r²SCAN run on ferroelectric orthorhombic hafnium(IV) oxide, selenium at the oxygen position (Se_O), 4a site, nearest neighbours 3 Hf + 1 O, d_avg = 2.21 Å finished: shortest Se–O bond length, q = +4 = 1.81 Å, displacement of Se from the lattice site in charge state +4 = 1.27 Å, shortest Se–O bond length, q = +2 = 1.90 Å, displacement of Se from the lattice site in charge state +2 = 0.15 Å, shortest Se–Hf bond length, q = 0 = 2.42 Å, displacement of Se from the lattice site in charge state 0 = 0.43 Å